Calculated properties

We ran isotropic Eliashberg theory in r2SCAN on LiCa2Zn (space group Fm-3m) and found that its r2SCAN-based critical temperature within the isotropic Migdal–Eliashberg formalism is 0.1 K.